Computed values

diamond (C), magnesium–nitrogen complex (Mg_C–N_C), charge +1, spin 1, about C3v symmetry, nucleus: C with 4 C at 1.53 to 1.54 Å, 3.7 Å from the atom with the most spin, mean of 6 alike by HSE06 → A(¹³C) principal value (smallest in magnitude) 1.73 MHz, intermediate-magnitude principal value of the ¹³C hyperfine tensor 1.86 MHz, largest-magnitude principal component of the carbon-13 HFC tensor 4.19 MHz, core contribution to A_iso(¹³C) -0.64 MHz
4H-CSi, substitutional iridium impurity at the silicon site (Ir_Si), 4H polytype, charge -2, spin 3/2, on the hexagonal site of Si, about C3v symmetry, nucleus: C with 4 Si at 1.86 to 1.91 Å, 4.77 Å from the atom with the most spin, mean of 6 alike by HSE06 → A(¹³C) principal value (smallest in magnitude) 7.07 MHz, intermediate-magnitude principal value of the ¹³C hyperfine tensor 7.08 MHz, largest-magnitude principal component of the carbon-13 HFC tensor 9.50 MHz, core contribution to A_iso(¹³C) -0.61 MHz